Calculated properties

formula & symmetry & method & CIE 1976 lightness & a* value & b* value & CIELAB chroma \\
\hline
Sc2AgAu2 & P4/mbm & r2SCAN & 76 & 2 & 2 & 3 \\
Na3Mn4F12 & Im-3 & r²SCAN+U & 7 & -3 & -11 & 12 \\